First-principles data

rhombohedral Ge1 S1 Sb2 Te3 (No. 160), Cd dopant on a Sb site ($\mathrm{Cd_{Sb}}$) (next to 6 Te), 1/8 substitution by SevenNet-0 (machine-learned potential) (remark: doubtful: it includes the strain energy of another functional's geometry) → ΔE$_{sub}$ -0.40 eV
hexagonal Ga1 Ti2 (No. 194), In dopant on a Ga site ($\mathrm{In_{Ga}}$), 1/12 substitution by PET-OMat-S (machine-learned potential) → ΔE$_{sub}$ 1.01 eV
orthorhombic Al3 N1 P2 (No. 21), Si dopant on a N site ($\mathrm{Si_{N}}$), 1/4 substitution by DFT (PBE) (remark: doubtful: it includes the strain energy of another functional's geometry) → ΔE$_{sub}$ 2.88 eV
CuPt-ordered InGaAs$_{2}$, Zn dopant on an In site ($\mathrm{Zn_{In}}$), 1/7 substitution by DFT (PBEsol) → ΔE$_{sub}$ 0.31 eV
tetragonal Hf2 S1 Se1 Si2 (No. 99), Cl dopant on a S site ($\mathrm{Cl_{S}}$), 1/4 substitution by PET-OMat-S+D3(BJ) (machine-learned potential) → ΔE$_{sub}$ 0.62 eV
InGaSSe (R3m), Zn substituting for In, 1 in 7 by PBE+D3(BJ) → ΔE$_{sub}$ 0.64 eV
trigonal Al1 As2 Ga5 P4 (No. 156), Hg dopant on a Ga site ($\mathrm{Hg_{Ga}}$) (site 3 of 5), 1/15 substitution by DFT (PBE) (remark: doubtful) → ΔE$_{sub}$ 1.42 eV
trigonal Ga1 In3 S2 Se2 (No. 156), Al dopant on a Ga site ($\mathrm{Al_{Ga}}$), (0001)-oriented, in-plane biaxial strain of -3%, 1 of 4 sites doped by PBE+D3(BJ) (remark: doubtful) → ΔE$_{sub}$ -0.22 eV
monoclinic Ba3 O16 P4 Sr3 (No. 12), N dopant on an O site ($\mathrm{N_{O}}$) (site 1 of 6), 1/16 substitution by SevenNet-0+D3(BJ) (machine-learned potential) → ΔE$_{sub}$ 5.09 eV
trigonal elemental selenium (No. 152), Bi on a lattice site ($\mathrm{Bi_{Se}}$), 1/27 substitution by PBE+D3 (remark: doubtful: it includes the strain energy of another functional's geometry) → ΔE$_{sub}$ -0.06 eV
Al6O (R-3m), F substituting for O, 1 in 4 by SCAN (remark: doubtful: it includes the strain energy of another functional's geometry) → ΔE$_{sub}$ 1.74 eV
zinc-blende GaSb (F-43m), Ge substituting for Sb, 1 in 16 by DFT (PBEsol) (remark: doubtful) → ΔE$_{sub}$ 0.36 eV
Cu2ZnSnS4 (I-4), Mg substituting for Zn, 1 in 4 by PET-MAD-S 1.6 (machine-learned potential) → ΔE$_{sub}$ -1.19 eV
tetragonal Al1 In1 Li2 S4 (No. 82), Ga dopant on an In site ($\mathrm{Ga_{In}}$), 1/4 substitution by DFT (PBE) → ΔE$_{sub}$ -0.26 eV
rhombohedral Li1 Na1 Nb2 O6 (No. 146), F dopant on an O site ($\mathrm{F_{O}}$) (4-fold site), 1/24 substitution by DFT (PBE) (remark: doubtful: it includes the strain energy of another functional's geometry) → ΔE$_{sub}$ -0.23 eV
monoclinic Hg2 Te3 Zn1 (No. 5), Al dopant on a Hg site ($\mathrm{Al_{Hg}}$), 1/8 substitution by DFT-LDA (remark: doubtful: it includes the strain energy of another functional's geometry) → ΔE$_{sub}$ -0.12 eV
trigonal C2 Si1 Ti1 (No. 156), P dopant on a C site ($\mathrm{P_{C}}$) (site 2 of 8), 1/24 substitution by DFT (PBEsol) → ΔE$_{sub}$ 0.00 eV
trigonal Mo1 S3 Te1 Zr1 (No. 156), Hf dopant on a Zr site ($\mathrm{Hf_{Zr}}$), 1/4 substitution by DFT (PBE) (remark: doubtful: it includes the strain energy of another functional's geometry) → ΔE$_{sub}$ 0.12 eV
SnGe5 (P3m1), Mn substituting for Sn, 1 in 4 by DFT-LDA → ΔE$_{sub}$ 1.71 eV
rhombohedral As1 Ga2 P1 (No. 160), Ge dopant on an As site ($\mathrm{Ge_{As}}$) (site 1 of 2), 1/8 substitution by DFT (PBE) (remark: doubtful: it includes the strain energy of another functional's geometry) → ΔE$_{sub}$ 1.18 eV
monoclinic As7 Sb1 (No. 6), Ge dopant on an As site ($\mathrm{Ge_{As}}$) (site 7 of 7), 1/28 substitution by DFT-LDA (remark: doubtful: it includes the strain energy of another functional's geometry) → ΔE$_{sub}$ 0.01 eV
rhombohedral Ag1 F4 Y1 (No. 166), Hf dopant on an Y site ($\mathrm{Hf_{Y}}$), 1/4 substitution by DFT-LDA (remark: doubtful: it includes the strain energy of another functional's geometry) → ΔE$_{sub}$ 2.68 eV
trigonal Ga4 Se3 Te1 (No. 156), S dopant on a Se site ($\mathrm{S_{Se}}$) (site 2 of 3), 1/12 substitution by MACE-MPA-0+D3(BJ) (machine-learned potential) → ΔE$_{sub}$ -0.16 eV
tetragonal Co1 Ni1 Sn4 (No. 123), Fe dopant on a Ni site ($\mathrm{Fe_{Ni}}$), 1/4 substitution by MACE-MPA-0 (machine-learned potential) → ΔE$_{sub}$ 0.82 eV
monoclinic lead zirconate titanate 50/50 (No. 6), F dopant on an O site ($\mathrm{F_{O}}$) (next to 1 Zr), 1/18 substitution by DFT (PBE) → ΔE$_{sub}$ -0.17 eV
gallium monoselenide, Si dopant on a Ga site ($\mathrm{Si_{Ga}}$) in a sheet, at an equibiaxial in-plane strain of +2%, 1 of every 18 replaced by DFT (PBEsol) → ΔE$_{sub}$ 1.64 eV
rhombohedral Ga1 In1 O6 Zn3 (No. 160), Mg dopant on an In site ($\mathrm{Mg_{In}}$), 1/4 substitution by PET-OMat-S (machine-learned potential) → ΔE$_{sub}$ -1.00 eV
gamma-Ge3N4 (Fd-3m), C substituting for N, 1 in 16 by BLYP (remark: doubtful: it includes the strain energy of another functional's geometry) → ΔE$_{sub}$ 2.54 eV
Cd3S2Se (Cm), Te substituting for Se (site 1 of 2), 1 in 6 by DFT (PBE) (remark: doubtful: it includes the strain energy of another functional's geometry) → ΔE$_{sub}$ 0.52 eV
orthorhombic Hf3 P8 Si3 (No. 44), Ta dopant on a Hf site ($\mathrm{Ta_{Hf}}$) (site 1 of 2), 1/6 substitution by DFT (PBEsol) (remark: doubtful: it includes the strain energy of another functional's geometry) → ΔE$_{sub}$ 0.89 eV
monoclinic Lu1 O7 Sc1 Si2 (No. 5), Ca dopant on a Sc site ($\mathrm{Ca_{Sc}}$), 1/4 substitution by MACE-MPA-0 (machine-learned potential) → ΔE$_{sub}$ 2.25 eV
In2PAs (P1), S substituting for P (site 3 of 3), 1 in 6 by DFT (PBE) → ΔE$_{sub}$ -0.15 eV